Simulation summary

an O vacancy holding two H in amorphous Ga-Zn oxide (Ga:Zn = 5:1) | HISS (remark: a learned potential made the glass; not checked against measurements) | σ(Ea,min) over sites for a single metal-to-metal H hop, q = 0: 0.30 eV | standard deviation σ among sites of the smallest one-hop energy barrier for converting two metal-bonded hydrogen atoms into one metal-bonded hydrogen atom and a hydroxyl at charge 0: 0.32 eV | std. dev. over sites of the lowest activation energy Ea for forming H2 from two metal–hydrogen bonds in one step (charge 0): 0.28 eV
H interstitial in amorphous In-Ga-O (In:Ga = 1:5) | HSE06 (relaxed in HSE06) (remark: a learned potential made the glass; not checked against measurements) | site-to-site standard deviation of the minimum single-hop proton migration barrier to another O, q = +1: 0.36 eV
interstitial H in amorphous In-Ga-Zn-O with an In:Ga:Zn atomic ratio of 1:1:4 | HISS (remark: a learned potential made the glass; not checked against measurements; only 11 of 24 sites gave a value; in r2SCAN it would probably ionise first at some sites; a larger cell would probably lower r2SCAN's barrier at most sites) | site-to-site spread (SD) of the lowest single-jump barrier, metal-site H to OH, q = -1: 0.28 eV
interstitial H in amorphous In-Ga-Zn-O with an In:Ga:Zn atomic ratio of 1:3:2 | DD-PBE0 (remark: a learned potential made the glass; not checked against measurements) | site-to-site standard deviation of the minimum single-hop proton migration barrier to another O, q = +1: 0.24 eV
V_OH defect (one H inside an O vacancy) in a-In-Ga-Zn-O with In:Ga:Zn = 2:1:3 | DD-PBE0 (remark: a learned potential made the glass; not checked against measurements; in r2SCAN it would probably ionise first at some sites) | σ(Ea,min) over sites for a single metal-to-metal H hop, q = +1: 0.80 eV | site-to-site spread (SD) of the lowest single-jump barrier, metal-site H to OH, q = +1: 0.34 eV
interstitial H in amorphous InGaZnO4 (cooled at 3 K/ps) | DD-PBE0 (remark: a learned potential made the glass; not checked against measurements) | site-to-site standard deviation of the minimum single-hop proton migration barrier to another O, q = +1: 0.22 eV
an O vacancy holding one H in amorphous In-Zn oxide (In:Zn = 1:1) | HSE06 (relaxed in HSE06) (remark: a learned potential made the glass; not checked against measurements; in r2SCAN it would probably ionise first at some sites) | site-to-site spread (SD) of the lowest single-jump barrier, metal-site H to OH, q = +1: 0.32 eV
interstitial H in amorphous In-Ga-Zn-O with an In:Ga:Zn atomic ratio of 2:1:1 | HSE06 (relaxed in HSE06) (remark: a learned potential made the glass; not checked against measurements) | site-to-site standard deviation of the minimum single-hop proton migration barrier to another O, q = +1: 0.28 eV
two H at a single O vacancy site in amorphous In Ga Zn oxide with In, Ga and Zn in the atomic ratio 1:4:1 | HSE06 (remark: a learned potential made the glass; not checked against measurements) | σ(Ea,min) over sites for a single metal-to-metal H hop, q = 0: 0.34 eV | standard deviation σ among sites of the smallest one-hop energy barrier for converting two metal-bonded hydrogen atoms into one metal-bonded hydrogen atom and a hydroxyl at charge 0: 0.44 eV | std. dev. over sites of the lowest activation energy Ea for forming H2 from two metal–hydrogen bonds in one step (charge 0): 0.14 eV
oxygen vacancy in amorphous Ga–Zn–O (Ga:Zn = 1:1) | DD-PBE0 (remark: a learned potential made the glass; not checked against measurements) | standard deviation across sites of the minimum activation energy for a single vacancy jump, in the +2 charge state: 0.40 eV
V_OH defect (one H inside an O vacancy) in a-In-Ga-Zn-O with In:Ga:Zn = 2:3:1 | HSE06 (remark: a learned potential made the glass; not checked against measurements; in r2SCAN it would probably ionise first at some sites) | site-to-site spread (SD) of the lowest single-jump barrier, metal-site H to OH, q = +1: 0.34 eV | σ(Ea,min) over sites for a single metal-to-metal H hop, q = +1: 0.61 eV
V_OH defect (one H inside an O vacancy) in a-In-Ga-Zn-O with In:Ga:Zn = 5:1:6 | HSE06 (remark: a learned potential made the glass; not checked against measurements; in r2SCAN it would probably ionise first at some sites) | site-to-site spread (SD) of the lowest single-jump barrier, metal-site H to OH, q = +1: 0.32 eV | σ(Ea,min) over sites for a single metal-to-metal H hop, q = +1: 0.43 eV